Calculated properties

Task: estimate the r2SCAN meta-GGA result for TiCrIr2B2 (P-62m).
Answer: density 12.41 g/cm³, energy above competing phases 43 meV/atom, cohesive energy 6.46 eV/atom and states at Fermi level 0.30 per eV per atom

In experiments on Mn2F5 (phase not stated), the density is 3.93 g/cm³ (powder, X-ray density from the cell, X-ray diffraction).
Q: What does r²SCAN+U+rVV10 give for monoclinic Mn<sub>2</sub>F<sub>5</sub> (P2<sub>1</sub>)?
A: The density is 3.99 g/cm³ and the energy above competing phases is -3 meV/atom.